AuAgAl (R3m) by r²SCAN -> near-Fermi-level density of states (DOS, window half-width ≈ 0.2 eV) 0.265 states/eV per atom
GeO4Si (P-6m2) by PBE0 -> calculated direct band gap 7.002 eV
ScHfN2F (P-6m2) by PET-MAD-S 1.6 (machine-learned potential) -> atomic volume 13.0 Å³/atom
Mo2Nb (P-3m1), +4.5% shear strain between [1-100] and [0001] by GGA-PBE -> avg. NN distance rNN 2.746 Å, minimum distance from Mo to its nearest neighbors 2.742 Å, longest Mo bond length in the first coordination shell 2.818 Å
CCd2Na4S2 (P4/mmm) by GGA-PBE -> atomic volume 21.3 Å³/atom
GeNNa (P63mc), on the lattice of AgGeN by GGA-PBE -> avg. NN distance rNN 2.165 Å, average distance from the Na site to its 13 nearest neighbors 2.979 Å
ZrTiO4 (zirconium titanate) (P21/m), at 6 GPa by r²SCAN (remark: doubtful: the cell's symmetry or starting geometry may have kept it from a lower structure) -> harmonic mean of the directional hole effective masses 2.004 m_e
Ge2PbSi (P-4m2) by PET-OMat-S (machine-learned potential) -> frequency of the lowest Γ-point optical mode (negative values denote imaginary frequencies) 50.33 cm^-1
InGa3Al2N6 (Cm) by WC (remark: doubtful) -> harmonic mean of the directional hole effective masses 0.574 m_e
O6Pb2SnTi (P4mm) by GGA-PBEsol -> harmonic mean of the directional hole effective masses 0.653 m_e
Al3C6Zr4 (P63/mmc), +1% uniaxial strain along [11-20] by PET-OMat-S (machine-learned potential) -> E_strain 1.344 meV atom⁻¹, uniaxial stress (tension positive) 3.431 GPa
CdSiSeTe2, sheet by GGA-PBEsol (remark: doubtful) -> work function φ 4.74 eV